Computed values

AgSr2Li3Te4 (#164) was studied in r2SCAN+rVV10, where its density equals 4.74 g/cm³, its energy above competing phases equals 6 meV/atom and its cohesive energy equals 3.55 eV/atom.